r²SCAN+rVV10 gives monoclinic V3O7(OH) in P21/m, No. 11 an average QTAIM charge of V of 2.31 e, an average QTAIM charge of O of -0.95 e and an average QTAIM charge of H of 0.65 e. r²SCAN+U gives monoclinic Ca2NiVO6 in P21/m, No. 11 an average QTAIM charge of Ca of 1.61 e, an average QTAIM charge of Ni of 1.46 e, an average QTAIM charge of V of 2.37 e and an average QTAIM charge of O of -1.17 e. DFT (r2SCAN) gives α-SbO2 an average QTAIM charge of Sb of 2.59 e and an average QTAIM charge of O of -1.29 e. r²SCAN+rVV10 gives tetragonal Cu2MoS4 in P-42m, No. 111 an average QTAIM charge of Cu of 0.53 e, an average QTAIM charge of Mo of 1.48 e and an average QTAIM charge of S of -0.64 e.